Simulation summary

We ran DFT-r2SCAN on Ta substituting for Ti (10-fold site) in Ti2PtNiSi2 (R3m) (1 in 8) and found that its calculated max. energy gap near EF is 0.983 eV and its calculated energy gap between occupied and unoccupied states is 0.000 eV.
When BaGa₂Si₂ (barium gallium silicide) (Cmcm, orthorhombic) is calculated with BEEF-vdW (remark: doubtful: it includes the strain energy of another functional's geometry), the enthalpy of formation is -0.31 eV/atom.
We ran DFT-HSE06 on VMn3Se6 (R3) (remark: not the ground state) and found that its largest on-site spin moment is 4.044 μ_B.
When the (100) face of Co₂ZrGe₂ (cobalt zirconium germanide) (I4/mmm, tetragonal) (t_film = 5.7 Å) is calculated with DFT-HSE06, the WF is 4.41 eV.
We ran DFT-r2SCAN on a B-on-C substitution (B_{C}) in β-CdC₂O₄ (site fraction 1/8) and found that its calculated energy gap between occupied and unoccupied states is 1.295 eV.
When the (11-20) face of intermetallic Co₄PtNi₃ (R3m, rhombohedral) (t_film = 5.1 Å) is calculated with EAM (force field), the surface energy per unit area is 2.27 J m⁻².
We ran DFT-r2SCAN on the neutral B interstitial (Bᵢ) in intermetallic In₃Sn (P4/mmm, tetragonal) (32-site supercell) and found that its density of states N(E) averaged over approximately EF ± 0.4 eV is 0.447 states/eV per atom.
We ran N12 on the (100) face of Ta₂MoSi₂ (tantalum molybdenum silicide) (P4/mbm, tetragonal) (t_film = 13.1 Å) and found that its density of states N(E) averaged over approximately EF ± 0.2 eV is 0.493 states/eV per atom.
We ran DFT-r2SCAN on Cd₅SeTe₄ (I-4, tetragonal) and found that its enthalpy of formation is -0.60 eV/atom.
When a Sb-on-Se substitution (Sb_{Se}) in a sheet of Sn₂S₃Se (site fraction 1/6) is calculated with r²SCAN+D3(BJ)-ATM (remark: doubtful), the electron affinity is 5.78 eV.
When V3SeS3 (Cm) is calculated with DFT-PBEsol, the cell volume per atom is 15.3 A^3/atom.
We ran DFT-r2SCAN on Sb substituting for Si (site 2 of 3) in MoNi2Si3 (R3m) (1 in 12) and found that its density of states N(E) averaged over approximately EF ± 0.4 eV is 0.479 states/eV per atom.
We ran PET-OMat-S+D3(BJ) (machine-learned potential) on Al₂S₃ (aluminum sulfide) (Cmc2₁, orthorhombic) and found that its cell volume per atom is 19.2 A^3/atom.
We ran PBEsol+SOC on a P-on-O substitution (P_{O}) (site 1 of 4) in La₂TaNbO₈ (lanthanum tantalum niobium oxide) (P2, monoclinic) (12.5% P doping) and found that its cell spin magnetic moment is 0.999 μ_B, its largest on-site spin moment is 0.272 μ_B and its magnitude of the largest atomic orbital magnetic moment is 0.001 μ_B.
When CdCo2F6 (P-31m) is calculated with DFT-PBEsol, the G_Hill is 19.82 GPa, the isotropic Young's modulus in the Voigt–Reuss–Hill (VRH) scheme is 55.41 GPa, the elastic modulus C11 is 108.0 GPa, the elastic modulus C12 is 82.68 GPa, the elastic modulus C13 is 82.21 GPa and the elastic modulus C33 is 102.8 GPa.
We ran r²SCAN+SOC on the (11-20) face of intermetallic Pt₃Cu (R-3m, rhombohedral) (t_film = 8.2 Å) (remark: doubtful: it includes the strain energy of another functional's geometry) and found that its surface energy per unit area is 2.16 J m⁻².